Relaxed structures from a DFT study of an adlayer of atomic H on Al/Cu-terminated η2-CuAl(001) (axes b < c < a)

They can include metastable forms and reference structures, such as a clean host or a free molecule. Learned potentials proposed many of the starting structures, and made any amorphous part.

A slab (Al60Cu55H20), relaxed in rev-vdW-DF2 with the first 80 atoms held:
135
Lattice="11.861 0 0 -5.7262 10.3872 0 0 0 27.5" pbc="T T F"
Al 3.222 1.439 6
Cu 5.719 1.651 6.026
Al -0.295 3.516 6
Cu 2.202 3.728 6.026
Al 8.048 5.594 6
Cu -1.315 5.806 6.026
Al 4.531 7.671 6
Cu 7.028 7.883 6.026
Al 1.013 9.749 6
Cu 3.511 9.961 6.026
Al 8.217 1.863 6.053
Al 4.699 3.94 6.053
Al 1.182 6.018 6.053
Al -2.335 8.095 6.053
Al 6.008 10.173 6.053
Cu 1.074 1.818 7.314
Cu 9.417 3.895 7.314
Cu 5.9 5.973 7.314
Cu 2.382 8.05 7.314
Cu -1.135 10.128 7.314
Cu 10.333 1.429 7.399
Cu 6.815 3.507 7.399
Cu 3.298 5.584 7.399
Cu -0.219 7.662 7.399
Cu -3.737 9.739 7.399
Al 5.745 1.694 8.638
Al 2.228 3.772 8.638
Al -1.29 5.849 8.638
Al 7.054 7.926 8.638
Al 3.536 10.004 8.638
Al 2.954 0.985 8.86
Al -0.563 3.063 8.86
Al 7.78 5.14 8.86
Al 4.263 7.217 8.86
Al 0.745 9.295 8.86
Al 0.163 0.276 9.083
Al 8.507 2.353 9.083
Al 4.989 4.431 9.083
Al 1.472 6.508 9.083
Al -2.046 8.586 9.083
Cu 7.436 0.541 10.321
Cu 3.919 2.618 10.321
Cu 0.401 4.696 10.321
Cu -3.116 6.773 10.321
Cu 5.227 8.851 10.321
Cu 4.834 0.152 10.406
Cu 1.317 2.229 10.406
Cu -2.201 4.307 10.406
Cu 6.143 6.384 10.406
Cu 2.625 8.462 10.406
Al 9.552 0.107 11.668
Cu 0.189 0.319 11.694
Al 2.686 0.531 11.72
Al 6.035 2.185 11.668
Cu 8.532 2.397 11.694
Al -0.832 2.608 11.72
Al 2.517 4.262 11.668
Cu 5.015 4.474 11.694
Al 7.512 4.686 11.72
Al -1 6.34 11.668
Cu 1.497 6.551 11.694
Al 3.995 6.763 11.72
Al -4.518 8.417 11.668
Cu -2.02 8.629 11.694
Al 0.477 8.841 11.72
Cu 7.404 0.486 12.982
Cu 3.886 2.564 12.982
Cu 0.369 4.641 12.982
Cu -3.148 6.718 12.982
Cu 5.195 8.796 12.982
Cu 4.802 0.097 13.067
Cu 1.284 2.175 13.067
Cu -2.233 4.252 13.067
Cu 6.111 6.33 13.067
Cu 2.593 8.407 13.067
Al 0.214 0.362 14.305
Al 8.557 2.44 14.305
Al 5.04 4.517 14.305
Al 1.523 6.595 14.305
Al -1.995 8.672 14.305
Al 7.065 7.987 14.514
Al 5.746 1.669 14.583
Al 2.201 3.855 14.552
Al 3.562 10.033 14.561
Al 2.973 1.019 14.719
Al -0.563 3.099 14.687
Al 7.773 5.164 14.696
Al -1.263 5.772 14.663
Al 4.282 7.223 14.737
Al 0.765 9.304 14.714
Cu 4.103 2.976 15.934
Cu 6.711 3.361 15.944
Cu 7.718 0.969 16.005
Cu 10.356 1.232 15.98
Cu -2.952 7.153 15.952
Cu -0.352 7.536 16.023
Cu -3.826 9.639 16.021
Cu 3.189 5.442 16.067
Cu 5.465 9.205 16.073
Cu 0.643 5.103 16.3
Cu -1.045 3.408 17.133
Cu 0.735 9.56 17.142
Cu 7.716 5.407 17.181
Cu 4.63 7.206 17.207
Cu 3.111 1.131 17.262
H 0.004 6.502 17.267
Al -1.739 9.172 17.306
H -0.689 1.731 17.351
Al 5.181 4.665 17.462
H 6.104 6.301 17.507
Al 3.403 9.7 17.463
Al 7.111 7.911 17.603
H 2.006 8.508 17.58
Al 0.509 0.46 17.743
Al 5.815 1.541 17.687
Al 2.267 3.652 17.681
H 0.435 4.101 17.681
H 1.722 1.886 17.805
Al 8.172 3.121 17.896
Al -1.846 6.556 18.046
Al 2.378 6.788 18.022
H 9.78 3.142 18.421
H 4.226 1.445 18.458
H 0.384 10.338 18.498
H 7.918 4.743 18.64
H 3.967 7.433 18.664
H -1.935 8.223 18.724
H 7.056 2.242 18.889
H 3.541 10.298 18.937
H 5.14 4.155 18.98
H 2.551 3.962 19.215
H 7.347 8.111 19.166
H 0.217 0.277 19.29
H -1.384 5.71 19.298
H 1.524 6.568 19.335

A slab (Al60Cu55H20), relaxed in rev-vdW-DF2 with the first 80 atoms held:
135
Lattice="11.861 0 0 -5.7262 10.3872 0 0 0 27.5" pbc="T T F"
Al 3.222 1.439 6
Cu 5.719 1.651 6.026
Al -0.295 3.516 6
Cu 2.202 3.728 6.026
Al 8.048 5.594 6
Cu -1.315 5.806 6.026
Al 4.531 7.671 6
Cu 7.028 7.883 6.026
Al 1.013 9.749 6
Cu 3.511 9.961 6.026
Al 8.217 1.863 6.053
Al 4.699 3.94 6.053
Al 1.182 6.018 6.053
Al -2.335 8.095 6.053
Al 6.008 10.173 6.053
Cu 1.074 1.818 7.314
Cu 9.417 3.895 7.314
Cu 5.9 5.973 7.314
Cu 2.382 8.05 7.314
Cu -1.135 10.128 7.314
Cu 10.333 1.429 7.399
Cu 6.815 3.507 7.399
Cu 3.298 5.584 7.399
Cu -0.219 7.662 7.399
Cu -3.737 9.739 7.399
Al 5.745 1.694 8.638
Al 2.228 3.772 8.638
Al -1.29 5.849 8.638
Al 7.054 7.926 8.638
Al 3.536 10.004 8.638
Al 2.954 0.985 8.86
Al -0.563 3.063 8.86
Al 7.78 5.14 8.86
Al 4.263 7.217 8.86
Al 0.745 9.295 8.86
Al 0.163 0.276 9.083
Al 8.507 2.353 9.083
Al 4.989 4.431 9.083
Al 1.472 6.508 9.083
Al -2.046 8.586 9.083
Cu 7.436 0.541 10.321
Cu 3.919 2.618 10.321
Cu 0.401 4.696 10.321
Cu -3.116 6.773 10.321
Cu 5.227 8.851 10.321
Cu 4.834 0.152 10.406
Cu 1.317 2.229 10.406
Cu -2.201 4.307 10.406
Cu 6.143 6.384 10.406
Cu 2.625 8.462 10.406
Al 9.552 0.107 11.668
Cu 0.189 0.319 11.694
Al 2.686 0.531 11.72
Al 6.035 2.185 11.668
Cu 8.532 2.397 11.694
Al -0.832 2.608 11.72
Al 2.517 4.262 11.668
Cu 5.015 4.474 11.694
Al 7.512 4.686 11.72
Al -1 6.34 11.668
Cu 1.497 6.551 11.694
Al 3.995 6.763 11.72
Al -4.518 8.417 11.668
Cu -2.02 8.629 11.694
Al 0.477 8.841 11.72
Cu 7.404 0.486 12.982
Cu 3.886 2.564 12.982
Cu 0.369 4.641 12.982
Cu -3.148 6.718 12.982
Cu 5.195 8.796 12.982
Cu 4.802 0.097 13.067
Cu 1.284 2.175 13.067
Cu -2.233 4.252 13.067
Cu 6.111 6.33 13.067
Cu 2.593 8.407 13.067
Al 0.214 0.362 14.305
Al 8.557 2.44 14.305
Al 5.04 4.517 14.305
Al 1.523 6.595 14.305
Al -1.995 8.672 14.305
Al 7.067 7.976 14.523
Al 3.574 10.029 14.547
Al 5.742 1.671 14.584
Al 2.219 3.847 14.557
Al 2.981 1.023 14.727
Al -0.554 3.073 14.678
Al 7.773 5.172 14.694
Al -1.279 5.722 14.736
Al 4.274 7.218 14.728
Al 0.761 9.296 14.711
Cu 6.682 3.387 15.931
Cu 7.699 0.917 15.969
Cu 10.301 1.252 16.028
Cu 4.127 2.966 15.969
Cu -2.941 7.142 15.959
Cu -0.356 7.527 16.012
Cu -3.821 9.638 16.01
Cu 3.236 5.416 16.068
Cu 5.445 9.22 16.055
Cu 0.702 5.108 16.28
Cu -1.005 3.45 17.117
Cu 7.728 5.317 17.168
H 0.297 6.532 17.151
Cu 4.588 7.21 17.195
Cu 0.697 9.519 17.158
Cu 3.124 1.087 17.271
Al -1.778 9.076 17.348
H -0.669 1.754 17.358
Al 5.21 4.648 17.529
H 6.062 6.298 17.489
Al 7.032 7.907 17.524
Al 3.402 9.676 17.491
Al 8.332 2.837 17.596
H 1.992 8.522 17.581
Al 0.518 0.457 17.735
Al 5.828 1.483 17.699
Al 2.284 3.624 17.682
H 0.465 4.113 17.671
H 1.732 1.867 17.802
Al 2.299 6.785 17.976
Al -2.187 6.484 18.255
H 9.757 3.371 18.375
H 4.236 1.427 18.462
H 0.39 10.296 18.523
H 3.922 7.512 18.617
H 8.238 5.423 18.69
H 7.172 2.179 18.759
H -2.087 8.187 18.8
H 3.515 10.284 18.962
H 5.149 4.164 19.053
H 7.344 8.042 19.083
H 2.554 3.924 19.219
H -1.08 5.798 19.153
H 0.212 0.24 19.276
H 1.583 6.554 19.366

A slab (Al60Cu55H20), relaxed in rev-vdW-DF2 with the first 80 atoms held:
135
Lattice="11.861 0 0 -5.7262 10.3872 0 0 0 27.5" pbc="T T F"
Al 3.222 1.439 6
Cu 5.719 1.651 6.026
Al -0.295 3.516 6
Cu 2.202 3.728 6.026
Al 8.048 5.594 6
Cu -1.315 5.806 6.026
Al 4.531 7.671 6
Cu 7.028 7.883 6.026
Al 1.013 9.749 6
Cu 3.511 9.961 6.026
Al 8.217 1.863 6.053
Al 4.699 3.94 6.053
Al 1.182 6.018 6.053
Al -2.335 8.095 6.053
Al 6.008 10.173 6.053
Cu 1.074 1.818 7.314
Cu 9.417 3.895 7.314
Cu 5.9 5.973 7.314
Cu 2.382 8.05 7.314
Cu -1.135 10.128 7.314
Cu 10.333 1.429 7.399
Cu 6.815 3.507 7.399
Cu 3.298 5.584 7.399
Cu -0.219 7.662 7.399
Cu -3.737 9.739 7.399
Al 5.745 1.694 8.638
Al 2.228 3.772 8.638
Al -1.29 5.849 8.638
Al 7.054 7.926 8.638
Al 3.536 10.004 8.638
Al 2.954 0.985 8.86
Al -0.563 3.063 8.86
Al 7.78 5.14 8.86
Al 4.263 7.217 8.86
Al 0.745 9.295 8.86
Al 0.163 0.276 9.083
Al 8.507 2.353 9.083
Al 4.989 4.431 9.083
Al 1.472 6.508 9.083
Al -2.046 8.586 9.083
Cu 7.436 0.541 10.321
Cu 3.919 2.618 10.321
Cu 0.401 4.696 10.321
Cu -3.116 6.773 10.321
Cu 5.227 8.851 10.321
Cu 4.834 0.152 10.406
Cu 1.317 2.229 10.406
Cu -2.201 4.307 10.406
Cu 6.143 6.384 10.406
Cu 2.625 8.462 10.406
Al 9.552 0.107 11.668
Cu 0.189 0.319 11.694
Al 2.686 0.531 11.72
Al 6.035 2.185 11.668
Cu 8.532 2.397 11.694
Al -0.832 2.608 11.72
Al 2.517 4.262 11.668
Cu 5.015 4.474 11.694
Al 7.512 4.686 11.72
Al -1 6.34 11.668
Cu 1.497 6.551 11.694
Al 3.995 6.763 11.72
Al -4.518 8.417 11.668
Cu -2.02 8.629 11.694
Al 0.477 8.841 11.72
Cu 7.404 0.486 12.982
Cu 3.886 2.564 12.982
Cu 0.369 4.641 12.982
Cu -3.148 6.718 12.982
Cu 5.195 8.796 12.982
Cu 4.802 0.097 13.067
Cu 1.284 2.175 13.067
Cu -2.233 4.252 13.067
Cu 6.111 6.33 13.067
Cu 2.593 8.407 13.067
Al 0.214 0.362 14.305
Al 8.557 2.44 14.305
Al 5.04 4.517 14.305
Al 1.523 6.595 14.305
Al -1.995 8.672 14.305
Al 5.761 1.742 14.54
Al 7.055 7.968 14.513
Al 2.282 3.805 14.56
Al 3.573 9.993 14.561
Al -0.543 3.068 14.665
Al 7.768 5.184 14.678
Al 4.27 7.194 14.713
Al 0.733 9.308 14.726
Al 3.009 1.021 14.755
Al -1.303 5.727 14.793
Cu 7.707 0.873 15.928
Cu -3.842 9.616 15.949
Cu 10.281 1.257 16.012
Cu 6.705 3.443 15.951
Cu -2.929 7.198 15.98
Cu 5.441 9.226 16.019
Cu 0.689 5.035 16.139
Cu 3.233 5.385 16.098
Cu -0.317 7.523 16.065
Cu 4.198 2.923 16.194
Cu -0.983 3.471 17.106
Cu 7.933 5.272 17.13
Cu 4.374 7.315 17.163
Cu 0.724 9.492 17.216
Cu 2.957 1.047 17.313
H -0.688 1.759 17.332
Al 8.485 2.799 17.507
Al 6.994 7.851 17.482
Al -1.784 9.091 17.474
Al 6.09 1.58 17.649
Al 5.27 4.792 17.579
Al 1.791 6.997 17.609
Al 3.397 9.648 17.623
Al 0.459 0.441 17.69
H 0.427 4.216 17.66
H 5.782 6.511 17.655
H 1.649 1.944 17.793
H 4.34 2.03 17.776
Al 2.205 3.72 17.789
Al -1.974 6.449 18.199
H 1.82 8.8 18.161
H 5.81 0.015 18.409
H 9.847 3.378 18.39
H 3.382 0.02 18.518
H 3.787 7.989 18.463
H 8.424 5.49 18.65
H 7.357 2.18 18.752
H -2.111 8.062 18.845
H 9.328 0.176 18.922
H 7.268 8.096 19.032
H 5.246 4.347 19.114
H -0.851 5.804 19.104
H 1.581 6.492 19.103
H 0.207 0.255 19.244
H 2.466 3.897 19.34

A slab (Al60Cu55H25), relaxed in rev-vdW-DF2 with the first 80 atoms held:
140
Lattice="11.861 0 0 -5.7262 10.3872 0 0 0 27.5" pbc="T T F"
Al 3.222 1.439 6
Cu 5.719 1.651 6.026
Al -0.295 3.516 6
Cu 2.202 3.728 6.026
Al 8.048 5.594 6
Cu -1.315 5.806 6.026
Al 4.531 7.671 6
Cu 7.028 7.883 6.026
Al 1.013 9.749 6
Cu 3.511 9.961 6.026
Al 8.217 1.863 6.053
Al 4.699 3.94 6.053
Al 1.182 6.018 6.053
Al -2.335 8.095 6.053
Al 6.008 10.173 6.053
Cu 1.074 1.818 7.314
Cu 9.417 3.895 7.314
Cu 5.9 5.973 7.314
Cu 2.382 8.05 7.314
Cu -1.135 10.128 7.314
Cu 10.333 1.429 7.399
Cu 6.815 3.507 7.399
Cu 3.298 5.584 7.399
Cu -0.219 7.662 7.399
Cu -3.737 9.739 7.399
Al 5.745 1.694 8.638
Al 2.228 3.772 8.638
Al -1.29 5.849 8.638
Al 7.054 7.926 8.638
Al 3.536 10.004 8.638
Al 2.954 0.985 8.86
Al -0.563 3.063 8.86
Al 7.78 5.14 8.86
Al 4.263 7.217 8.86
Al 0.745 9.295 8.86
Al 0.163 0.276 9.083
Al 8.507 2.353 9.083
Al 4.989 4.431 9.083
Al 1.472 6.508 9.083
Al -2.046 8.586 9.083
Cu 7.436 0.541 10.321
Cu 3.919 2.618 10.321
Cu 0.401 4.696 10.321
Cu -3.116 6.773 10.321
Cu 5.227 8.851 10.321
Cu 4.834 0.152 10.406
Cu 1.317 2.229 10.406
Cu -2.201 4.307 10.406
Cu 6.143 6.384 10.406
Cu 2.625 8.462 10.406
Al 9.552 0.107 11.668
Cu 0.189 0.319 11.694
Al 2.686 0.531 11.72
Al 6.035 2.185 11.668
Cu 8.532 2.397 11.694
Al -0.832 2.608 11.72
Al 2.517 4.262 11.668
Cu 5.015 4.474 11.694
Al 7.512 4.686 11.72
Al -1 6.34 11.668
Cu 1.497 6.551 11.694
Al 3.995 6.763 11.72
Al -4.518 8.417 11.668
Cu -2.02 8.629 11.694
Al 0.477 8.841 11.72
Cu 7.404 0.486 12.982
Cu 3.886 2.564 12.982
Cu 0.369 4.641 12.982
Cu -3.148 6.718 12.982
Cu 5.195 8.796 12.982
Cu 4.802 0.097 13.067
Cu 1.284 2.175 13.067
Cu -2.233 4.252 13.067
Cu 6.111 6.33 13.067
Cu 2.593 8.407 13.067
Al 0.214 0.362 14.305
Al 8.557 2.44 14.305
Al 5.04 4.517 14.305
Al 1.523 6.595 14.305
Al -1.995 8.672 14.305
Al 5.79 1.764 14.543
Al 7.035 7.995 14.489
Al 2.294 3.747 14.556
Al 3.547 10.055 14.577
Al -0.555 3.109 14.719
Al 7.771 5.172 14.707
Al -1.329 5.816 14.653
Al 4.272 7.227 14.712
Al 0.757 9.318 14.737
Al 2.991 1.013 14.753
Cu 0.669 5.018 15.911
Cu 10.373 1.266 15.997
Cu 6.722 3.41 16.002
Cu 3.151 5.444 16.021
Cu -2.985 7.172 15.967
Cu -3.865 9.589 15.96
Cu 7.701 0.972 16.112
Cu -0.355 7.524 16.082
Cu 5.412 9.256 16.117
Cu 4.192 2.995 16.188
Cu -0.771 3.471 17.202
H 3.739 4.412 17.2
Cu 8.16 5.132 17.168
Cu 4.278 7.324 17.222
Cu 0.742 9.436 17.206
Cu 2.937 1.04 17.297
H 9.464 3.979 17.362
H -0.491 6.543 17.397
Al 5.744 1.462 17.54
H 10.831 1.827 17.524
Al 1.781 7.047 17.506
Al 7.003 7.747 17.509
Al -1.834 9.127 17.462
H 8.504 1.367 17.551
H 5.695 6.441 17.568
Al 0.424 0.656 17.681
H 1.587 1.929 17.66
Al 5.535 4.711 17.71
H 5.14 8.668 17.679
Al 3.291 9.871 17.662
H 4.083 2.134 17.796
Al 8.068 2.939 18.254
Al 1.307 4.389 18.261
H 1.732 8.785 18.282
H -0.213 10.165 18.277
Al -1.987 6.413 18.401
H 3.211 0.009 18.523
H 3.331 7.222 18.495
H -0.265 3.806 18.716
H 8.232 5.603 18.694
H 1.273 6.083 18.819
H -2.092 8.108 18.81
H 6.474 2.124 18.876
H 7.232 7.955 19.068
H 0.177 0.158 19.166
H 2.436 3.796 19.192
H 3.692 10.145 19.168
H 5.288 4.471 19.261
H 8.671 2.897 19.721
H -1.237 5.912 19.711

A slab (Al60Cu55H25), relaxed in rev-vdW-DF2 with the first 80 atoms held:
140
Lattice="11.861 0 0 -5.7262 10.3872 0 0 0 27.5" pbc="T T F"
Al 3.222 1.439 6
Cu 5.719 1.651 6.026
Al -0.295 3.516 6
Cu 2.202 3.728 6.026
Al 8.048 5.594 6
Cu -1.315 5.806 6.026
Al 4.531 7.671 6
Cu 7.028 7.883 6.026
Al 1.013 9.749 6
Cu 3.511 9.961 6.026
Al 8.217 1.863 6.053
Al 4.699 3.94 6.053
Al 1.182 6.018 6.053
Al -2.335 8.095 6.053
Al 6.008 10.173 6.053
Cu 1.074 1.818 7.314
Cu 9.417 3.895 7.314
Cu 5.9 5.973 7.314
Cu 2.382 8.05 7.314
Cu -1.135 10.128 7.314
Cu 10.333 1.429 7.399
Cu 6.815 3.507 7.399
Cu 3.298 5.584 7.399
Cu -0.219 7.662 7.399
Cu -3.737 9.739 7.399
Al 5.745 1.694 8.638
Al 2.228 3.772 8.638
Al -1.29 5.849 8.638
Al 7.054 7.926 8.638
Al 3.536 10.004 8.638
Al 2.954 0.985 8.86
Al -0.563 3.063 8.86
Al 7.78 5.14 8.86
Al 4.263 7.217 8.86
Al 0.745 9.295 8.86
Al 0.163 0.276 9.083
Al 8.507 2.353 9.083
Al 4.989 4.431 9.083
Al 1.472 6.508 9.083
Al -2.046 8.586 9.083
Cu 7.436 0.541 10.321
Cu 3.919 2.618 10.321
Cu 0.401 4.696 10.321
Cu -3.116 6.773 10.321
Cu 5.227 8.851 10.321
Cu 4.834 0.152 10.406
Cu 1.317 2.229 10.406
Cu -2.201 4.307 10.406
Cu 6.143 6.384 10.406
Cu 2.625 8.462 10.406
Al 9.552 0.107 11.668
Cu 0.189 0.319 11.694
Al 2.686 0.531 11.72
Al 6.035 2.185 11.668
Cu 8.532 2.397 11.694
Al -0.832 2.608 11.72
Al 2.517 4.262 11.668
Cu 5.015 4.474 11.694
Al 7.512 4.686 11.72
Al -1 6.34 11.668
Cu 1.497 6.551 11.694
Al 3.995 6.763 11.72
Al -4.518 8.417 11.668
Cu -2.02 8.629 11.694
Al 0.477 8.841 11.72
Cu 7.404 0.486 12.982
Cu 3.886 2.564 12.982
Cu 0.369 4.641 12.982
Cu -3.148 6.718 12.982
Cu 5.195 8.796 12.982
Cu 4.802 0.097 13.067
Cu 1.284 2.175 13.067
Cu -2.233 4.252 13.067
Cu 6.111 6.33 13.067
Cu 2.593 8.407 13.067
Al 0.214 0.362 14.305
Al 8.557 2.44 14.305
Al 5.04 4.517 14.305
Al 1.523 6.595 14.305
Al -1.995 8.672 14.305
Al 2.223 3.836 14.492
Al 5.786 1.713 14.554
Al -0.556 3.043 14.602
Al 4.285 7.212 14.629
Al 7.045 7.968 14.561
Al 2.95 1.006 14.709
Al 7.769 5.156 14.722
Al -1.292 5.75 14.719
Al 0.772 9.293 14.723
Al 3.534 9.987 14.657
Cu 4.043 2.99 15.935
Cu 10.335 1.262 15.977
Cu 6.625 3.4 16.004
Cu 3.249 5.408 15.959
Cu -2.931 7.122 16.048
Cu 7.636 1.045 16.142
Cu 0.693 5.045 16.084
Cu -0.254 7.492 16.095
Cu -3.842 9.6 16.058
Cu 5.437 9.22 16.171
Cu -1.059 3.549 16.927
Cu 3.815 7.575 17.01
H 0.59 6.45 17.131
Cu 0.497 9.655 17.128
Cu 7.483 5.363 17.209
H -0.956 10.299 17.234
Cu 2.745 1.33 17.254
H 10.737 1.933 17.462
H 0.471 4.193 17.519
H 3.678 5.948 17.488
H 8.341 1.446 17.584
Al 5.216 1.606 17.571
Al 5.1 4.691 17.551
H 6.13 6.218 17.602
H 5.216 8.377 17.642
Al -1.884 8.739 17.618
H -3.388 10.134 17.586
Al 0.209 0.638 17.716
H 1.346 2.072 17.693
Al 2.188 3.737 17.667
Al 7.007 7.812 17.658
Al 3.017 9.906 17.696
Al -2.081 5.654 17.924
H 2.754 8.021 18.128
H -1.881 3.944 18.209
Al 7.6 2.962 18.251
Al 1.014 7.671 18.402
H 3.741 1.467 18.571
H 1.048 9.51 18.637
H 8.166 5.335 18.669
H 6.168 2.027 18.87
H 4.96 4.315 19.096
H -1.213 6.374 19.053
H 3.622 10.198 19.131
H 2.441 4.082 19.191
H 7.289 8.125 19.186
H -1.958 8.84 19.201
H 0.141 0.324 19.262
H 8.312 2.915 19.667
H 1.118 6.995 19.822

A slab (Al60Cu55H25), relaxed in rev-vdW-DF2 with the first 80 atoms held:
140
Lattice="11.861 0 0 -5.7262 10.3872 0 0 0 27.5" pbc="T T F"
Al 3.222 1.439 6
Cu 5.719 1.651 6.026
Al -0.295 3.516 6
Cu 2.202 3.728 6.026
Al 8.048 5.594 6
Cu -1.315 5.806 6.026
Al 4.531 7.671 6
Cu 7.028 7.883 6.026
Al 1.013 9.749 6
Cu 3.511 9.961 6.026
Al 8.217 1.863 6.053
Al 4.699 3.94 6.053
Al 1.182 6.018 6.053
Al -2.335 8.095 6.053
Al 6.008 10.173 6.053
Cu 1.074 1.818 7.314
Cu 9.417 3.895 7.314
Cu 5.9 5.973 7.314
Cu 2.382 8.05 7.314
Cu -1.135 10.128 7.314
Cu 10.333 1.429 7.399
Cu 6.815 3.507 7.399
Cu 3.298 5.584 7.399
Cu -0.219 7.662 7.399
Cu -3.737 9.739 7.399
Al 5.745 1.694 8.638
Al 2.228 3.772 8.638
Al -1.29 5.849 8.638
Al 7.054 7.926 8.638
Al 3.536 10.004 8.638
Al 2.954 0.985 8.86
Al -0.563 3.063 8.86
Al 7.78 5.14 8.86
Al 4.263 7.217 8.86
Al 0.745 9.295 8.86
Al 0.163 0.276 9.083
Al 8.507 2.353 9.083
Al 4.989 4.431 9.083
Al 1.472 6.508 9.083
Al -2.046 8.586 9.083
Cu 7.436 0.541 10.321
Cu 3.919 2.618 10.321
Cu 0.401 4.696 10.321
Cu -3.116 6.773 10.321
Cu 5.227 8.851 10.321
Cu 4.834 0.152 10.406
Cu 1.317 2.229 10.406
Cu -2.201 4.307 10.406
Cu 6.143 6.384 10.406
Cu 2.625 8.462 10.406
Al 9.552 0.107 11.668
Cu 0.189 0.319 11.694
Al 2.686 0.531 11.72
Al 6.035 2.185 11.668
Cu 8.532 2.397 11.694
Al -0.832 2.608 11.72
Al 2.517 4.262 11.668
Cu 5.015 4.474 11.694
Al 7.512 4.686 11.72
Al -1 6.34 11.668
Cu 1.497 6.551 11.694
Al 3.995 6.763 11.72
Al -4.518 8.417 11.668
Cu -2.02 8.629 11.694
Al 0.477 8.841 11.72
Cu 7.404 0.486 12.982
Cu 3.886 2.564 12.982
Cu 0.369 4.641 12.982
Cu -3.148 6.718 12.982
Cu 5.195 8.796 12.982
Cu 4.802 0.097 13.067
Cu 1.284 2.175 13.067
Cu -2.233 4.252 13.067
Cu 6.111 6.33 13.067
Cu 2.593 8.407 13.067
Al 0.214 0.362 14.305
Al 8.557 2.44 14.305
Al 5.04 4.517 14.305
Al 1.523 6.595 14.305
Al -1.995 8.672 14.305
Al 5.766 1.725 14.543
Al 2.246 3.8 14.546
Al 7.041 7.985 14.507
Al 4.285 7.161 14.584
Al 2.959 0.987 14.73
Al -0.577 3.114 14.692
Al 7.791 5.185 14.698
Al -1.277 5.823 14.72
Al 3.555 9.936 14.651
Al 0.771 9.352 14.831
Cu 6.745 3.406 15.892
Cu 10.357 1.254 16.037
Cu 3.303 5.35 15.979
Cu -2.956 7.198 16.017
Cu -3.931 9.611 16
Cu 7.674 0.987 16.053
Cu 4.181 2.953 16.051
Cu 0.682 5.072 16.138
Cu 5.382 9.161 16.137
Cu -0.377 7.646 16.213
Cu 3.557 7.683 16.844
Cu -0.88 3.475 17.142
H 8.891 1.317 17.193
Cu 7.532 5.409 17.175
H 0.493 6.555 17.174
Cu 2.828 1.082 17.286
Cu 0.417 9.905 17.332
H -0.649 1.768 17.414
H 3.612 6.066 17.391
H 4.064 2.175 17.518
Al 2.197 3.603 17.535
H 6.073 6.037 17.549
H 5.136 8.247 17.537
Al 6.897 7.754 17.577
Al -1.994 9.134 17.575
Al 8.461 3.22 17.653
Al 0.421 0.418 17.754
H 0.524 4.248 17.765
Al 2.989 9.888 17.779
Al 5.976 2.229 17.891
H 1.635 1.977 17.997
H 2.728 7.89 18.191
Al 4.705 4.872 18.318
Al -2.343 6.457 18.251
H 5.602 0.687 18.422
H 9.963 3.423 18.418
Al 0.976 7.76 18.413
H 3.313 0.152 18.564
H 8.189 5.074 18.618
H 1.325 9.521 18.666
H 7.513 2.445 18.858
H 3.03 4.076 18.884
H -2.251 8.093 18.941
H 5.399 3.412 18.996
H -1.195 5.777 19.099
H 7.185 8 19.131
H 3.727 10.2 19.147
H 0.243 0.185 19.311
H 4.687 5.798 19.613
H 0.887 7.112 19.851
